stage-1 rubidium graphite, at 16 GPa by DFT (LDA) => theoretical energy gap 0.0 eV; vs measured: RbC8 (Fddd) at ambient pressure: band gap 0 eV (a metal, no gap)
CuI, sheet, -1.5% uniaxial strain in its plane, at right angles to a shortest lattice vector by HSEsol => theoretical energy gap 3.3 eV